Calculated properties

LAK run on ordered Sc0.4In0.4Al0.2N [R3m] finished: hole mass (harmonic mean over directions) = 0.600 m_e
DFT (r2SCAN) run on Hf2SnSiO8 [I-4m2], -4.5% biaxial strain in the (110) plane finished: hole mass (harmonic mean over directions) = 3.622 m_e, energy relative to the unstrained cell = 51.57 meV/atom, mean in-plane stress, positive in tension = -15.90 GPa
r2SCAN+D3(BJ) run on Cd5MgS2Se4 [P3m1] finished: hole mass (harmonic mean over directions) = 0.407 m_e
PBE+D3(BJ) run on WMo2S6 [Cm], (001) in-plane biaxial strain of +3% finished: hole mass (harmonic mean over directions) = 0.803 m_e, energy relative to the unstrained cell = 25.48 meV/atom, mean in-plane stress, positive in tension = 7.761 GPa
TPSS run on cotunnite-type strontium hydride [Pnma], (001) plane strained biaxially by -3.6%, remaining dimensions unchanged finished: hole mass (harmonic mean over directions) = 2.425 m_e
r2SCAN+D4 run on NaBaLaTeO6 [F-43m] (remark: doubtful) finished: hole mass (harmonic mean over directions) = 1.463 m_e
WC run on B2NP [P3m1] finished: hole mass (harmonic mean over directions) = 0.329 m_e
GFN1-xTB (tight binding) run on willemite-II silicon nitride, (001) in-plane biaxial strain of +3% (remark: doubtful) finished: hole mass (harmonic mean over directions) = 2.507 m_e
DFT-PBEsol run on AlInO3 [R3c], +1.6% biaxial strain in the (0001) plane (remark: doubtful) finished: hole mass (harmonic mean over directions) = 3.972 m_e
DFT-PBEsol run on ordered Cd0.5Hg0.25Zn0.25S [P3m1], P3m1 atomic arrangement with 30% mixed pairs finished: hole mass (harmonic mean over directions) = 0.254 m_e, energy relative to the P3m1 order with 40% unlike pairs = -0.923 meV/atom
DFT-PBEsol run on ilmenite-type ZnGeO3 [R-3], at 3 GPa finished: hole mass (harmonic mean over directions) = 2.021 m_e
DFT-PBE run on Sr2CaTi2O7 [I4mm], uniaxially strained by -0.75% along [001] finished: hole mass (harmonic mean over directions) = 1.356 m_e, energy relative to the unstrained cell = 0.529 meV/atom, uniaxial stress, positive in tension = -1.613 GPa
DFT (LDA) run on TiGe3O8 [Immm], using the TiSi3O8 cell parameters finished: hole mass (harmonic mean over directions) = 1.354 m_e
DFT (LDA) run on GaAlSb2 [Cm], +1.6% uniaxial strain along [001] (remark: doubtful: the gap is so narrow that the bands may be inverted) finished: hole mass (harmonic mean over directions) = 0.113 m_e
DFT-PBEsol run on Sc2In2GaN5 [R3m], +2% uniaxial strain along [0001] finished: hole mass (harmonic mean over directions) = 0.458 m_e, energy relative to the unstrained cell = 4.995 meV/atom, uniaxial stress, positive in tension = 7.087 GPa
GLLB-SC run on TiSiC2 [P3m1] finished: hole mass (harmonic mean over directions) = 0.682 m_e
DFT-PBE run on InGa2Al3N6 [Cm], (010) plane strained biaxially by +2.4%, remaining dimensions unchanged (remark: doubtful) finished: hole mass (harmonic mean over directions) = 0.594 m_e
DFT-PBE run on HfSi3O8 [P2], (001) in-plane biaxial strain of -1.5% (remark: doubtful) finished: hole mass (harmonic mean over directions) = 1.814 m_e, energy relative to the unstrained cell = 6.904 meV/atom
DFT (LDA) run on Y2Sc2InN5 [R3m] finished: hole mass (harmonic mean over directions) = 0.417 m_e
DFT (r2SCAN) run on Ba3HfSn2O9 [P4/mmm] (remark: doubtful) finished: hole mass (harmonic mean over directions) = 1.807 m_e
DFT-PBEsol run on zirconium silicate [P4/nbm], [100]–[001] shear strain: +1.5% finished: hole mass (harmonic mean over directions) = 1.883 m_e, energy relative to the unstrained cell = 0.700 meV/atom, shear stress = 1.532 GPa
DFT (r2SCAN) run on ordered In0.75Al0.25N [Pm], uniaxial ε_[100] = +2%, ε_⊥ = 0 finished: hole mass (harmonic mean over directions) = 0.244 m_e, energy relative to the unstrained cell = 4.560 meV/atom, uniaxial stress, positive in tension = 5.397 GPa
GLLB-SC run on TiSi2O6 [C222] (remark: doubtful) finished: hole mass (harmonic mean over directions) = 2.745 m_e
DFT-PBEsol run on Y2GeSiO7 [Cm], (001) in-plane biaxial strain of -1% (remark: doubtful) finished: hole mass (harmonic mean over directions) = 3.073 m_e
rev-vdW-DF2 run on ottemannite tin sesquisulfide, [010]–[001] shear strain: +2.25% finished: hole mass (harmonic mean over directions) = 0.718 m_e, energy relative to the unstrained cell = 0.702 meV/atom, shear stress = 0.425 GPa
rVV10 run on ScSnGeSbSe5 [P3m1], +2% biaxial strain in the (0001) plane finished: hole mass (harmonic mean over directions) = 0.440 m_e, energy relative to the unstrained cell = 5.727 meV/atom, mean in-plane stress, positive in tension = 1.710 GPa
DFT-PBE run on ordered Cd0.75Zn0.25S0.25Se0.75 [Cm], (001) in-plane biaxial strain of +2% finished: hole mass (harmonic mean over directions) = 0.221 m_e, energy relative to the unstrained cell = 4.361 meV/atom, mean in-plane stress, positive in tension = 1.252 GPa
revTPSS run on LiHTaNbO6 [R3] finished: hole mass (harmonic mean over directions) = 1.931 m_e
DFT-PBE run on Ga2AlN3 [P3m1], (0001) in-plane biaxial strain of +3% finished: hole mass (harmonic mean over directions) = 0.437 m_e, energy relative to the unstrained cell = 25.44 meV/atom, mean in-plane stress, positive in tension = 11.52 GPa
LDA+SOC run on HfSnS4 [P-3m1] finished: hole mass (harmonic mean over directions) = 0.715 m_e
DFT-PBE run on ordered MgGe0.5Si0.5O3 [R3], (0001) in-plane biaxial strain of +0.5% finished: hole mass (harmonic mean over directions) = 2.416 m_e
DFT-PBEsol run on Ta3SbO10 [Pm], uniaxially strained by -1.6% along [100] (remark: doubtful) finished: hole mass (harmonic mean over directions) = 4.056 m_e